{"compound": "Fe2GeO5", "space_group": "P-1", "method": "r²SCAN+U", "elastic constant (C45) [GPa]": -2.7, "elastic constant (C46) [GPa]": -4.3, "elastic constant (C56) [GPa]": 12.1}
{"compound": "ZnAuF6", "space_group": "P21/c", "method": "r²SCAN", "elastic constant (C11) [GPa]": 46.3, "elastic constant (C12) [GPa]": 34.8, "elastic constant (C13) [GPa]": -1.0, "elastic constant (C22) [GPa]": 62.2, "elastic constant (C23) [GPa]": 5.5, "elastic constant (C33) [GPa]": 109}